First-principles data

ordered ZnTe0.5Se0.5 in P3m1, mobile electrons by r2SCAN with spin–orbit coupling → maximum S²σ/τ at 300 K 1.4 ×10¹⁰ W/(m K² s), maximum S²σ/τ at 600 K 4.0 ×10¹⁰ W/(m K² s), maximum S²σ/τ at 900 K 7.2 ×10¹⁰ W/(m K² s)
beta-lithium ferrophosphate, for T = 300 K by r2SCAN+U → frequency below which phonons contribute 50% of κ_L 92 cm^-1, frequency below which phonons contribute 90% of κ_L 204 cm^-1
GeSi7 in P-43m, holes by r2SCAN with spin–orbit coupling (remark: The undoped crystal's own electrons and holes change the coefficient by 10 μV/K or more up to 10¹⁸ per cm³ at 600 K and up to 10¹⁹ at 900 K, and the second set's often at heavier doping and lower temperature too. Those values hang on the gap, and on giving electrons and holes the same relaxation time. r2SCAN usually makes a gap too narrow. HSE06 gives these bands a gap of 0.94 eV) → maximum S²σ/τ at 300 K 14 ×10¹⁰ W/(m K² s), maximum S²σ/τ at 600 K 41 ×10¹⁰ W/(m K² s), maximum S²σ/τ at 900 K 73 ×10¹⁰ W/(m K² s)
Sr2Al2O5 in Ima2, electrons by r2SCAN with spin–orbit coupling → Seebeck coefficient α for a doping density of 1e+18/cm³ at 600 K -494 μV/K, Seebeck coefficient α for a doping density of 1e+19/cm³ at 600 K -298 μV/K, Seebeck coefficient α for a doping density of 1e+20/cm³ at 600 K -125 μV/K